First-principles data

At the r2SCAN meta-GGA level, an O_Cl center in rhombohedral Ba₂PCl [#166] (14.3% O) shows a theoretical largest spacing between adjacent energy levels near the Fermi level of 1.326 eV and a theoretical ε(lowest unoccupied) − ε(highest occupied) of 0.000 eV. According to DFT (PBEsol), C54 titanium digermanide [#70] (remark: doubtful: it includes the strain energy of another functional's geometry) has a ΔH_f of -0.52 eV per atom. At the DFT (PBEsol) level, a neutral W vacancy in MoWO6 [P4mm] (32-atom cell) shows a total spin moment per cell of 0.000 μB and a highest spin magnetic moment among all atomic sites of 0.000 μB. According to r2SCAN meta-GGA, a (010)-oriented surface of orthorhombic Nb₂ZrCN₂ [#71] (4.5 Å film) has a surface energy of 1.42 J/m². According to revPBE, a (11-20)-oriented surface of trigonal Zn₂Mg₂S₃Se [#156] (9.8 Å film) (remark: doubtful: it includes the strain energy of another functional's geometry) has a surface energy of 0.35 J/m². According to BLYP+D3(BJ), a sheet of InGaSe2 [R3m] (4 layers) has a cleaving energy of 0.61 J/m². According to PBE+D3(BJ), a Sb_Nb center in hexagonal MoNbS₂Se₂ [#187] (1 in 4) has a cell length a of 3.345 angstrom, a c-axis length of 12.20 angstrom, a doped-site bond distance d_avg, averaged over the 6 nearest neighbours of 2.619 angstrom and an atomic volume change ΔΩ/Ω_0 of 3.371 %. According to DFT (PBE), a (010)-oriented surface of orthorhombic ZrHf₃CN [#38] (3.8 Å film) has a mean density of states in a window of roughly ±0.2 eV centred on E_F of 0.944 states/eV per atom. At the GFN1-xTB (tight binding) level, orthorhombic Sn₃Si [#42] shows an average volume per atom of 32.1 Å^3/atom. According to DFT (PBE), ZrIn3N4 [Pm-3m] has an average volume per atom of 13.2 Å^3/atom. According to DFT (PBE), tetragonal ReK₂I₄Cl₂ [#139] has a ΔH_f of -0.95 eV per atom. At the PBE+D3(BJ) level, a (10-10)-oriented surface of wurtzite cadmium selenide (7.4 Å film) shows an electron affinity of 4.17 eV. Measurements on CdSe (hexagonal, P63mc) find an electron affinity of 4.95 eV.